First-principles data

[LAK on r2SCAN geometries] amorphous indium gallium oxide with an atomic In:Ga ratio of 2:1, O atom (bonded to 2 In and 1 Ga; 3.25 Å from the defect) at an O vacancy holding one H (charge -1; as H on metal; the missing O was bonded to 2 In and 1 Ga; nearest metals In at 1.9 Å, In at 2.0 Å, Ga at 2.8 Å, In at 3.4 Å and In at 3.4 Å) (remark: such values missed their lab check; a learned potential made the glass; it may ionize in a larger cell; metals trap two of the electrons, and in HSE06 such forms are almost never as stable as charge +1; includes a lasting rearrangement of the glass): quadrupole coupling C_Q of ¹⁷O = 4.36 MHz
[r2SCAN on r2SCAN+rVV10 geometries] ZnSnO3 (amorphous), reaction Zn-O + H2O → Zn-OH + H-O of one molecule with one Zn-O bond, at one 2 Å bond picked for a low transition state, with the attacked Zn bonded to 4 O, and the leaving O to 2 Zn and 1 Sn at angles of 97° and 125° to the bond (remark: barely checked against measurements; a learned potential made the glass; other bonds change too; probably about 0.2 eV too low, to judge by coupled cluster on molecules; the search is unsure in glasses with a metal; includes a lasting rearrangement of the glass): transition-state energy (relative to the free gas and the empty glass) = 0.40 eV